DFT results

| Compound | Space group | Method | Density [g/cm³] | Energy above competing phases [meV/atom] | Cohesive energy [eV/atom] |
|---|---|---|---|---|---|
| HgAg₂GeTe₃S | P1, No. 1 | r²SCAN+rVV10 | 6.53 | 35 | 2.84 |
| In₂CuAsTe₂ | I4̄m2, No. 119 | r²SCAN+rVV10 | 5.88 | 2 | 3.24 |